DFT results

Crystal, Case, Theory, Remark, Result
pristine (100) surface of TiN, "reaction C5H9O2* + H2 → tBuCOOH + H* at a full inhibitor layer of pivalic acid (bound by tBuCOOH → C5H9O2* + ½ H2; 3.9 per nm²), cell footprint 1.78 nm², gas pressure set to 10 Pa", transition-state theory on r²SCAN+rVV10, this method missed its lab check on layers' densities and losses; a higher saddle may lie on the way; the loss may only thin the layer; the reference surface relaxed to a lower form, "log10 of net reaction events per site per second at 150 °C, disregarding competing reactions -18.7; log10 of net reaction events per site per second at 250 °C, disregarding competing reactions -14.5; log10 of net reaction events per site per second at 350 °C, disregarding competing reactions -11.8; log10 of net reaction events per site per second at 450 °C, disregarding competing reactions -9.8"
non-crystalline SiO2 with 4.1 surface OH groups per square nanometer, "reaction O-H* + RuCpEt(CO)2 → O-Ru(C5H5)(CO)2* + C2H6 (RuCpEt(CO)2 = dicarbonyl(cyclopentadienyl)(ethyl)ruthenium) at a full inhibitor layer of acetic acid (bound by AcOH + OH* → C2H3O2* + H2O; 3.4 per nm²), cell footprint 1.45 nm², gas pressure set to 10 Pa", transition-state theory on ωB97M-V//r²SCAN+rVV10, not checked against measurements; a higher saddle may lie on the way; a spectator ligand has slipped on or left its metal; an unconfirmed saddle; one patch of a glass that a learned potential made; the separated products may be too high; the slab has a lower form; with estimated vibrations, "log10 of net reaction events per site per second at 150 °C, disregarding competing reactions -32.7; log10 of net reaction events per site per second at 250 °C, disregarding competing reactions -26.7; log10 of net reaction events per site per second at 350 °C, disregarding competing reactions -22.6"
chlorinated monoclinic HfO2(-111) surface with 2.3 terminal and 6.9 bridging Cl atoms per nm², "reaction Mo(PhEt)2 → Mo(PhEt)* + PhEt (Mo(PhEt)2 = bis(ethylbenzene)molybdenum), cell footprint 1.31 nm², gas pressure set to 10 Pa", transition-state theory on r²SCAN+rVV10, this method missed its lab check on sticking probabilities; a lower path may exist; a spin crossing wasn't calculated; an electron probably moves on adsorption; includes the strain of a crowded layer; the saddle may be that of another motion, "log10 of net reaction events per site per second at 150 °C, disregarding competing reactions -10.8; log10 of net reaction events per site per second at 250 °C, disregarding competing reactions -8.9; log10 of net reaction events per site per second at 350 °C, disregarding competing reactions -7.5; log10 of net reaction events per site per second at 450 °C, disregarding competing reactions -6.6"
amorphous Si3N4 with surface densities of 4.3 NH2 and 4.3 NH per nm², "reaction N-H* + MoCp2H2 → N-MoH(C5H5)2* + H2 (MoCp2H2 = bis(cyclopentadienyl)dihydridomolybdenum) at a full inhibitor layer of acetic acid (bound by AcOH + NH2* → C2H3O2* + NH3; 4.3 per nm²), cell footprint 1.16 nm², gas pressure set to 10 Pa", transition-state theory on HSE06-D3(BJ)//r²SCAN+rVV10, not checked against measurements; a spectator ligand has slipped on or left its metal; an unconfirmed saddle; its edge-sharing tetrahedra may be unusually reactive; one patch of a glass that a learned potential made; the separated products may be too high; the slab has a lower form; with estimated vibrations, "log10 of net reaction events per site per second at 150 °C, disregarding competing reactions -30.9; log10 of net reaction events per site per second at 250 °C, disregarding competing reactions -25.3; log10 of net reaction events per site per second at 350 °C, disregarding competing reactions -21.5"
non-crystalline Al2O3 with 7.2 surface OH groups per square nanometer, "reaction [C6H5O3P]H* + MoCl5 → [C6H5O3P]MoCl4* + HCl at a full inhibitor layer of phenylphosphonic acid (bound by PhPO3H2 + OH* → PC6H6O3* + H2O; 3.6 per nm²), less one molecule per cell,, cell footprint 1.11 nm², gas pressure set to 10 Pa", transition-state theory on r²SCAN+rVV10, not checked against measurements; an unconfirmed saddle; one patch of a glass that a learned potential made; the reference layer relaxed to a lower form; the slab has a lower form; with estimated vibrations, "log10 of net reaction events per site per second at 250 °C, disregarding competing reactions -11.0; log10 of net reaction events per site per second at 400 °C, disregarding competing reactions -9.1; log10 of net reaction events per site per second at 550 °C, disregarding competing reactions -7.8"
bare copper(111), "reaction [C2H2N3]* + Ru(EtCp)2 → EtCp* + [C2H2N3]Ru(EtCp)* (Ru(EtCp)2 = bis(ethylcyclopentadienyl)ruthenium) at a full inhibitor layer of 1,2,4-triazole (bound by triazole → C2H2N3* + ½ H2; 5.4 per nm²), cell footprint 1.48 nm², gas pressure set to 10 Pa", transition-state theory on r²SCAN+rVV10, "not checked against measurements; from a constrained structure, not a true saddle; its electronic state is in doubt; the final products' energy is unknown; with estimated vibrations", "log10 of net reaction events per site per second at 150 °C, disregarding competing reactions -41.7; log10 of net reaction events per site per second at 250 °C, disregarding competing reactions -33.9; log10 of net reaction events per site per second at 350 °C, disregarding competing reactions -28.5"
bare tungsten(110), "reaction SiH2(NEt2)2 → SiH(NEt2)2* + H* (SiH2(NEt2)2 = bis(diethylamino)silane) at a full inhibitor layer of aniline (bound by aniline → C6H6N* + ½ H2; 2.7 per nm²), cell footprint 1.48 nm², gas pressure set to 10 Pa", transition-state theory on rev-vdW-DF2//r²SCAN+rVV10, "not checked against measurements; assumes that the H is carried off; from a constrained structure, not a true saddle; the top may be a constrained point on the way into the layer; with estimated vibrations", "log10 of net reaction events per site per second at 150 °C, disregarding competing reactions -1.9; log10 of net reaction events per site per second at 250 °C, disregarding competing reactions -2.1; log10 of net reaction events per site per second at 350 °C, disregarding competing reactions -2.1"
bare molybdenum(110), "reaction ZnEt2 → C4H9Zn* + H* (by C-H scission; ZnEt2 = diethylzinc) at a full inhibitor layer of butanethiol (bound by BuSH → C4H9S* + ½ H2; 5.9 per nm²), less one molecule per cell,, cell footprint 1.54 nm², gas pressure set to 10 Pa", transition-state theory on r²SCAN+rVV10, "not checked against measurements; from a constrained structure, not a true saddle; other bonds change too; the top may be a constrained point on the way into the layer; with estimated vibrations", "log10 of net reaction events per site per second at 150 °C, disregarding competing reactions 2.0; log10 of net reaction events per site per second at 250 °C, disregarding competing reactions 1.5; log10 of net reaction events per site per second at 350 °C, disregarding competing reactions 1.1"
bare ruthenium(0001), "reaction Ru(tmm)(CO)3 → Ru(tmm)(CO)2* + CO* (Ru(tmm)(CO)3 = tricarbonyl(trimethylenemethane)ruthenium) at a full inhibitor layer of octylphosphonic acid (bound by OctPO3H2 → PC8H18O3* + ½ H2; 5.7 per nm²), less one molecule per cell,, cell footprint 1.57 nm², gas pressure set to 10 Pa", transition-state theory on r²SCAN+rVV10, "not checked against measurements; from a constrained structure, not a true saddle; the final products' energy is unknown; the inhibitors move aside, over an unknown barrier; the reference layer relaxed to a lower form; with estimated vibrations", "log10 of net reaction events per site per second at 150 °C, disregarding competing reactions -49.8; log10 of net reaction events per site per second at 250 °C, disregarding competing reactions -40.5; log10 of net reaction events per site per second at 350 °C, disregarding competing reactions -34.2"
"Co native oxide surface model: wurtzite CoO(0001), 5.7 OH/nm², all bridging", "reaction [C6H6N]* + Ru(tmm)(CO)3 → [C6H6N]Ru(tmm)(CO)2* + CO (Ru(tmm)(CO)3 = tricarbonyl(trimethylenemethane)ruthenium) at a full inhibitor layer of aniline (bound by aniline + OH* → C6H6N* + H2O; 3.6 per nm²), less one molecule per cell,, cell footprint 1.40 nm², gas pressure set to 10 Pa", transition-state theory on optB88-vdW//r²SCAN+rVV10, "not checked against measurements; a higher saddle may lie on the way; from a constrained structure, not a true saddle; other bonds change too; the constraint may raise the top; this method nearly closes the oxide's gap; with estimated vibrations", "log10 of net reaction events per site per second at 150 °C, disregarding competing reactions -36.0; log10 of net reaction events per site per second at 250 °C, disregarding competing reactions -29.5; log10 of net reaction events per site per second at 350 °C, disregarding competing reactions -25.0"